Simulation summary

We ran DFT-PBEsol on NdPd3S4 (space group Pm-3n) and found that its density of electronic states g(E) within roughly 0.4 eV on either side of the Fermi level is 0.799 states/eV per atom, its spin polarisation in the vicinity of the Fermi level is 65.34 % and its maximum local spin moment is 3.082 μB.

When MgRh5Zn4 (space group P4/mmm) is calculated with DFT-r2SCAN (remark: doubtful: the average over energy may be far from the value at the Fermi level itself, and can even change the other way), the density of electronic states g(E) within roughly 0.4 eV on either side of the Fermi level is 0.719 states/eV per atom.